Simulation summary

Al3Ni2 (P-3m1), unsupported (11-20) film with a thickness of 0.2 nm, made, 1 atom thick, at 300 K, current in the [1-100] direction / RPBE on rescaled r²SCAN geometries (remark: not checked against measurements) / ballistic conductance per unit width G/W 2.99 G₀/nm / Sharvin conductance per unit area 1.14 ×10¹⁵ S/m² / ballistic conductance per unit area relative to bulk 1.95 / fraction of bulk conductivity at the same constant scattering time 1.34
amorphous In-Ga oxide (In:Ga = 1:1), O atom (bonded to 1 In and 2 Ga; 2.72 Å from the defect) at an O vacancy holding one H (charge -1; as H on metal; the missing O was bonded to 1 In and 2 Ga; nearest metals Ga at 1.6 Å, Ga at 1.6 Å, In at 2.3 Å, In at 3.4 Å and Ga at 3.6 Å) / LAK on r²SCAN geometries (remark: such values missed their lab check; a learned potential made the glass; metals trap two of the electrons, and in HSE06 such forms are almost never as stable as charge +1) / ¹⁷O quadrupolar coupling constant C_Q 5.72 MHz
CH2CHNCH2(ads) → CH2CHNCH(ads) + H(ads) on Al-terminated NiAl(100) / r²SCAN+rVV10//rev-vdW-DF2 (remark: the same calculation in rev-vdW-DF2 missed its lab check) / forward barrier Ea,fwd, referenced to the adsorbed reactant 1.10 eV / TS energy vs. gas-phase reactant -2.57 eV
amorphous InGaZnO4 (cooled at 3 K/ps), O atom (bonded to 3 In and 1 Ga; 3.63 Å from the defect) at interstitial H (charge -1; as H on metal; nearest metals Zn at 1.6 Å, Ga at 1.7 Å, Zn at 3.0 Å, Ga at 3.2 Å and In at 3.3 Å) / r2SCAN (remark: not checked against measurements; a learned potential made the glass; usually not the lowest form at this charge; without the cell's charged background, about 0.2 eV higher per unit of positive charge; with the core hole its sign may differ) / initial-state O 1s core-level shift (CLS) from the mean O binding energy in the defect-free film 0.33 eV / ΔEB(O 1s, initial state) with respect to the same site in the defect-free cell -0.15 eV
α-cristobalite SiO2(101) with 4.9 single silanols per nm², band of the Si-O stretch of OH bonded to Si (mixed with the motion of the slab's own bonds; the higher in wavenumber of 2 such; 2 modes per cell) at the reacting site after the step O-SiMe3* + AlMe3 → O-AlMe2* + SiMe4 (earlier: SiMe3(NMe2) binds at O-H and loses NMe2 as HNMe2), 1.6 nm² cell / PBEsol (remark: such values missed their lab check in r2SCAN+rVV10; the product may have lower forms) / harmonic freq. (intensity-weighted avg.) 962 1/cm
TiRu (Pm-3m), Na diffusing by the vacancy mechanism, substitutional on the Ti site, paired with V_Ti / PBEsol on r²SCAN geometries (remark: the same calculation in r2SCAN missed its lab check; may not be converged with the cell's size; an upper bound) / extrinsic diffusion activation energy (fixed vacancy concentration) 3.06 eV
amorphous form of In2O3, O atom (bonded to 4 In at 2.10 to 2.31 Å) (the lower in coupling of 2 such), pristine, quenched model 5 / r²SCAN with semicore states (remark: such values missed their lab check; a learned potential made the glass) / ¹⁷O quadrupolar coupling constant C_Q 2.43 MHz
F-precovered (16.9 atoms/nm²) Si termination of tetragonal WSi2(112) with one H adatom added, A = 1.24 nm² / optB88-vdW//rev-vdW-DF2 (remark: the same calculation in rev-vdW-DF2 missed its lab check on clean surfaces; the surface itself rearranges; the layer rearranges into a lower form than its reference; the layer has a lower arrangement that the search missed; may include a further rebuilding of the surface) / formation energy referenced to gas-phase H2 -0.24 eV / change in adsorption energy relative to the clean surface (positive = weaker binding) 0.34 eV
splitting of surface-bound Si2Cl6 into surface-bound SiCl2SiCl3 and Cl on the Co/Si-terminated (100) face of CoSi already carrying 3.4 CO adsorbates per square nanometer, A = 1.17 nm² / RPBE//rev-vdW-DF2 (remark: any barrier to entering the layer is left out) / TS energy vs. gas-phase reactant 1.18 eV
2H-aluminum nitride, nearest-neighbor O_N–Ca_Al pair, ground-state configuration in each charge state / HSE06 (remark: not checked against measurements) / formation energy relative to the unstrained crystal at -1.5% hydrostatic volume strain, defect charge 0 206 meV / formation energy relative to the unstrained crystal at +1.5% hydrostatic volume strain, defect charge 0 -203 meV / strain-induced shift in formation energy under -2% in-plane biaxial strain on (001), charge state q = 0 499 meV / strain-induced shift in formation energy under +2% in-plane biaxial strain on (001), charge state q = 0 -531 meV / E_form(ε = -1%) − E_form(ε = 0), uniaxial σ ∥ [100], q = 0, lowest-energy orientation 64 meV / E_form(ε = +1%) − E_form(ε = 0), uniaxial σ ∥ [100], q = 0, lowest-energy orientation -107 meV
hydroxylated α-Al2O3(0001) (15.3 bridging OH/nm²), intact adsorbed SiMe3(OMe), coverage = 0.73/nm2 / r²SCAN on r²SCAN+rVV10 geometries / adsorbate-induced vacuum level shift relative to the adsorbate-free surface -0.21 eV
Langmuir–Hinshelwood step cyclo[CH(O)CHCHCHCH](a) + O(a) → cyclo[CCHCH(O)CHCH](a) + OH(a) over Ir(100) / harmonic transition-state theory on rev-vdW-DF2 (remark: this method missed its lab check on barriers; the barrier may be too low, as DFT didn't follow the whole path) / common logarithm of the rate constant of the forward reaction in s⁻¹ per site, at 200 °C and unit coverages 0.7 / common logarithm of the rate constant of the forward reaction in s⁻¹ per site, at 300 °C and unit coverages 2.8 / common logarithm of the rate constant of the forward reaction in s⁻¹ per site, at 400 °C and unit coverages 4.3 / log10(k_rev/s⁻¹) at 300 °C, per site at unit coverages 4.8
antipolar orthorhombic (Pbca) Hf0.5Zr0.5O2 co-doped with 9.38 cat.% Al and 9.38 cat.% V, fully relaxed Hf13Zr13Al3V3O64 supercell, one special quasi-random structure / HSE06 on r²SCAN+rVV10 geometries (remark: not checked against measurements) / offset of the highest occupied level from that of the polar Pca2_1 phase, aligned at the anions 0.11 eV / ΔEC relative to the polar Pca21 phase (aligned at the anions) 0.07 eV
Hf0.5Zr0.5O2:Zn (Pca2₁, 3.12% cation-site substitution, 1.56% of O sites vacant for charge balance), (111) film, εxx = εyy = -2%, single SQS cell (Zr16Hf15ZnO63), lowest unconstrained switching pathway found, 32 f.u. switched / r²SCAN+rVV10 / volume per cation at the transition state 33.15 Å^3 / computed bandgap (at the transition state) 4.08 eV
reaction AlH2(Me-amd)* → AlH(Me-amd)* + H* on Al/Cu-terminated θ-CuAl2(101), Me-amd: N,N'-dimethylacetamidinate / harmonic transition-state theory on RPBE//rev-vdW-DF2 (remark: no saddle, as the path falls straight to the products) / 200 °C forward rate constant, log10(k/s⁻¹) 13.0 / 300 °C forward rate constant, log10(k/s⁻¹) 13.1 / 400 °C forward rate constant, log10(k/s⁻¹) 13.1 / log10(k_rev/s⁻¹) at 300 °C, per site at unit coverages 8.5 / log10 of the reaction probability per gas-surface collision at 300 °C -5.2
short-circuited CoSi2(111)/Ga0.67Sc0.33N(0001)/CoSi2(111) capacitor with a wurtzite film and Si-terminated electrodes, 8 cation monolayers, zigzag cation ordering, C1 (fluorite) CoSi2 electrodes strained to the film's in-plane lattice, abrupt single-domain / r²SCAN+rVV10 (remark: the same calculation in HSE06 missed its lab check) / n-type Schottky barrier with polarisation pointing away from the interface 0.86 eV / electron injection barrier at the electrode to which the polarization points 1.53 eV / Schottky barrier for holes ΦBp (P away from the contact) 2.63 eV / Schottky barrier for holes ΦBp (P toward the contact) 1.96 eV
aqueous conversion of [As(C4H2O6)(OH)3]²⁻ (octahedral, singlet, ligand bound by 2 alcohol O and 1 carboxyl O) to [As(C4H3O6)(OH)4]²⁻ (octahedral, singlet, ligand bound by 1 alcohol O and 1 carboxyl O, protonated at alcohol O), balanced by liquid water; ligand, in any protonation state: L-tartrate / ωB97M-V/SMD//B3LYP-D4 with 12 explicit outer waters and a learned potential's vibrations (remark: not checked against measurements; unsure by about 10 kJ/mol) / change in standard Gibbs free energy at 25 °C 10.0 kJ/mol
reaction Sc(Me-amd)Cp2* → Sc(Me-amd)(Cp)* + (Cp)* on Al/Sc-terminated Al3Sc(111), Me-amd: N,N'-dimethylacetamidinate / harmonic transition-state theory on rev-vdW-DF2 (remark: this method missed its lab check on barriers; no saddle, as the path falls straight to the products) / 200 °C forward rate constant, log10(k/s⁻¹) 10.1 / 300 °C forward rate constant, log10(k/s⁻¹) 10.2 / 400 °C forward rate constant, log10(k/s⁻¹) 10.2 / log10(k_rev/s⁻¹) at 300 °C, per site at unit coverages 0.1 / log10 of the reaction probability per gas-surface collision at 300 °C 0.0
gas-phase ion-pair formation e⁻ + Ti(NH2)(NMe2) → Ti(NH2)⁻ + NMe2⁺ (rearranged) + e⁻ / ωB97M-V//ωB97X-D3(BJ) (remark: not checked against measurements; a structure keeps a stray imaginary mode) / minimum energy thermochemically required for the reaction at 0 K 8.50 eV
amorphous In-Ga oxide (In:Ga = 1:5), In atom (bonded to 7 O; to 6 O without the defect; 2.68 Å from the defect) at interstitial H (charge -1; as a hydroxyl; nearest metals Ga at 2.6 Å, In at 2.7 Å, Ga at 2.8 Å, Ga at 3.1 Å and Ga at 3.2 Å) / r2SCAN (remark: not checked against measurements; a learned potential made the glass; metals trap two of the electrons, and in HSE06 such forms are almost never as stable as charge +1; includes a lasting rearrangement of the glass; without the cell's charged background, about 0.2 eV higher per unit of positive charge; with the core hole its sign may differ) / initial-state In 1s core-level shift (CLS) from the mean In binding energy in the defect-free film -0.17 eV / ΔEB(In 1s, initial state) with respect to the same site in the defect-free cell 0.02 eV
Si2H6* dissociation to SiH3SiH2* + H* on Si/Ru(10-15) with 5.9 Si atoms/nm², A = 1.35 nm² / harmonic transition-state theory on rev-vdW-DF2 (remark: this method missed its lab check on clean surfaces' barriers) / log10 of the reaction probability per gas-surface collision at 300 °C 0.0
(001)-oriented polar orthorhombic ZrO2 (space group Pca2_1) between short-circuited boron-terminated TiB2(0001) electrodes, tFE = 8 cation layers, TiB2 (AlB2 type) strained to the FE, abrupt interfaces, single domain, P referenced to Fm-3m fluorite / LDA on r²SCAN+rVV10 geometries (remark: not checked against measurements) / out-of-plane electric field Ez inside the film (negative if antiparallel to P) 3.5 MV/cm
ligand-exchange intermediate for ScCl3(g) + Ga(CH3)3(g) → Sc(CH3)Cl2(g) + Ga(CH3)2Cl(g), on the singlet surface, new bonds made with the old ones still present / ωB97X-D3(BJ) / Sc-Cl internuclear distance for the bond broken in going from reactants to products 2.37 angstrom / Sc–Cl Mayer BO (bond cleaved in the reaction) 0.78 / Ga-C internuclear distance for the bond broken in going from reactants to products 2.12 angstrom / Ga–C Mayer BO (bond cleaved in the reaction) 0.57 / d(Sc–C) for the bond formed by the reaction 2.27 angstrom / Mayer bond order (MBO) of the Sc–C bond created during the reaction 0.61
amorphous In-Zn oxide (In:Zn = 2:1), Zn atom (bonded to 4 O at 1.92 to 2.09 Å), defect-free, quenched sample 4 / r²SCAN with semicore states (remark: such values missed their lab check; a learned potential made the glass) / ⁶⁷Zn NMR quadrupolar coupling parameter C_Q 33.3 MHz